{"compound": "TiIn2AlO6", "space_group": "R3, no. 146", "system": "+1% biaxial strain in the (0001) plane", "method": "r2SCAN-L", "net magnetic moment [μB per atom]": 0.1}
{"compound": "ZrRuCoGe", "space_group": "F-43m, no. 216", "method": "r2SCAN-L", "net magnetic moment [μB per atom]": 0.3}
{"compound": "Nb2Co8NiGa", "space_group": "P3m1", "method": "PBEsol", "net magnetic moment [μB per atom]": 0.3}
{"compound": "Ni5PtAl2", "space_group": "I4/mmm, no. 139", "method": "r2SCAN", "net magnetic moment [μB per atom]": 0.2}
{"compound": "Cd2Mn2SeTe3", "space_group": "P3m1, no. 156", "system": "on the lattice of Cd2Zn2SeTe3", "method": "PBEsol", "net magnetic moment [μB per atom]": 1.2}
{"compound": "Cr2TiVN4", "space_group": "Cm, no. 8", "method": "r2SCAN", "remark": "doubtful", "net magnetic moment [μB per atom]": 0.0}
{"compound": "Ba2NiO2F2", "space_group": "I4/mmm, no. 139", "method": "SCAN+rVV10", "net magnetic moment [μB per atom]": 0.2}
{"compound": "C2CuN2Se2", "space_group": "C2/m, no. 12", "system": "at 2 GPa", "method": "r2SCAN+D4", "remark": "doubtful", "net magnetic moment [μB per atom]": 0.0}